{"compound": "p(2×2) asymmetric-dimer model of clean Si(100)", "system": "one impact of a neutral 25 eV C atom, perpendicular incidence, nominal impact point 0.1 Å from the topmost Si, incidence axis 0.10 Å from Si in the top layer and 1.82 Å from Si 1.4 Å below that layer, T_s = 0 K", "method": "PBEsol on r²SCAN geometries", "remark": "not checked against measurements; not converged with the k-mesh; one trajectory, not a mean", "E_final − E_initial (relaxed slab + outgoing species at rest vs. untouched slab + free projectile) [eV]": 3.77}